{"compound": "CaPd12", "space_group": "P6/mmm, #191", "method": "HSE06", "density of electronic states g(E) within roughly 0.4 eV on either side of the Fermi level [states/eV per atom]": 0.884}
{"compound": "CaSi3", "space_group": "I4/mmm, #139", "system": "As atom occupying a Si lattice site (AsSi) (site 2 of 2), 1 in 48", "method": "HSE06", "density of electronic states g(E) within roughly 0.4 eV on either side of the Fermi level [states/eV per atom]": 0.277}
{"compound": "La8As3PSe4", "space_group": "R-3m, #166", "system": "Y atom occupying a La lattice site (YLa) (next to 2 As, 1 P and 3 Se), 1 in 16", "method": "r2SCAN", "density of electronic states g(E) within roughly 0.4 eV on either side of the Fermi level [states/eV per atom]": 0.417}
{"compound": "Cu4BiP10", "space_group": "R3m, #160", "system": "Sn atom occupying a Bi lattice site (SnBi), 1 in 4", "method": "HSE06", "density of electronic states g(E) within roughly 0.4 eV on either side of the Fermi level [states/eV per atom]": 0.137}
{"compound": "Sr2Cu3Ga4Ge", "space_group": "P-4m2", "system": "In substituting for Ge, 1 in 4", "method": "r2SCAN", "density of electronic states g(E) within roughly 0.4 eV on either side of the Fermi level [states/eV per atom]": 0.376}
{"compound": "Zr2MoB6", "space_group": "P6/mmm, #191", "system": "Sc atom occupying a Zr lattice site (ScZr), 1 in 12", "method": "MGGAC", "density of electronic states g(E) within roughly 0.4 eV on either side of the Fermi level [states/eV per atom]": 0.331}
{"compound": "TaNbW2", "space_group": "Fm-3m, #225", "system": "neutral vacant Ta site (VTa), 32-atom cell", "method": "r2SCAN", "density of electronic states g(E) within roughly 0.4 eV on either side of the Fermi level [states/eV per atom]": 0.720}
{"compound": "Zr6RhSn", "space_group": "Pm-3, #200", "system": "neutral vacant Rh site (VRh), 32-atom cell", "method": "r2SCAN", "density of electronic states g(E) within roughly 0.4 eV on either side of the Fermi level [states/eV per atom]": 1.058}
{"compound": "ZrTa2", "space_group": "Fd-3m, #227", "method": "HSE06", "density of electronic states g(E) within roughly 0.4 eV on either side of the Fermi level [states/eV per atom]": 1.735}
{"compound": "Zr5In", "space_group": "P-62m, #189", "system": "Pb atom occupying an In lattice site (PbIn), 1 in 6", "method": "r2SCAN", "density of electronic states g(E) within roughly 0.4 eV on either side of the Fermi level [states/eV per atom]": 0.928}
{"compound": "NbW3S2Se6", "space_group": "Imm2, #44", "system": "neutral vacant W site (VW) (next to 6 Se), 24-atom cell", "method": "r²SCAN+rVV10", "density of electronic states g(E) within roughly 0.4 eV on either side of the Fermi level [states/eV per atom]": 0.418}
{"compound": "Zr4NbN5", "space_group": "R-3m, #166", "method": "r²SCAN+SOC", "density of electronic states g(E) within roughly 0.4 eV on either side of the Fermi level [states/eV per atom]": 0.333}
{"compound": "NbRu3Si2", "space_group": "P4/mmm", "system": "Mo substituting for Nb, 1 in 4", "method": "r2SCAN", "density of electronic states g(E) within roughly 0.4 eV on either side of the Fermi level [states/eV per atom]": 0.505}
{"compound": "SrAgCuSi2", "space_group": "I-4m2, #119", "method": "r²SCAN+SOC", "density of electronic states g(E) within roughly 0.4 eV on either side of the Fermi level [states/eV per atom]": 0.308}
{"compound": "WC-type niobium nitride", "space_group": "P-6m2, #187", "system": "Co atom occupying a Nb lattice site (CoNb), 1 in 18", "method": "HSE06", "density of electronic states g(E) within roughly 0.4 eV on either side of the Fermi level [states/eV per atom]": 0.059}
{"compound": "CuIn4", "space_group": "C2/m", "system": "neutral Cu vacancy, 30-atom cell", "method": "r²SCAN+rVV10", "density of electronic states g(E) within roughly 0.4 eV on either side of the Fermi level [states/eV per atom]": 0.394}